Simulation summary

Crystal; Space group; Theory; Incompressibility [GPa]
Hf2TcIn; No. 123; r2SCAN; 142
KY(CO3)2 (potassium yttrium carbonate); No. 15; r2SCAN; 62
Zr4MoZn3; No. 123; r2SCAN; 119
Y2Cr2C3; No. 12; r2SCAN; 154
Ta2NiBe16; No. 160; r2SCAN; 156
SrPt2Bi2; No. 11; r2SCAN+rVV10; 86
Heusler ScAu2Al; -; r2SCAN; 129
Ta2Si (ditantalum silicide); No. 140; r2SCAN; 229
CuNbTe2; P63mc; r2SCAN; 84
CdPo; F-43m; r2SCAN+rVV10; 37
Cu2GeTe3 (copper germanium telluride); No. 44; r2SCAN+rVV10; 59
In2SbP; No. 122; r2SCAN+rVV10; 57
NbGe2 (niobium digermanide); No. 139; r2SCAN; 152
TaMo; No. 65; r2SCAN; 235
SrNi4Sn2; No. 140; PBEsol; 116
YScO3; Pnma; r2SCAN; 178
NiGeTeO6; No. 102; r2SCAN+U; 212
ZnC4O4·2H2O; No. 15; r2SCAN+rVV10; 39
In2GeSe; No. 122; r2SCAN+rVV10; 51
orthorhombic Ti3Sn; -; r2SCAN; 110
ScNi2In; Fm-3m; r2SCAN; 133
Y2Zn2Te; P-6m2; r2SCAN; 68
Fe3Pd4; No. 139; r2SCAN; 179
Ti2TaC2; C2/c; r2SCAN; 202
HfGe2 (hafnium digermanide); No. 63; r2SCAN; 121
Zr4Co2In5; P2/m; r2SCAN; 100
Zr3SiO8; No. 121; r2SCAN; 228
ZnInAsTe; No. 160; r2SCAN; 53
Ag3Al; No. 221; r2SCAN; 110
Ti5Te4; I4/m; r2SCAN+rVV10; 35
B2 MnNi; -; r2SCAN; 151
SrNi9P5; No. 194; r2SCAN; 172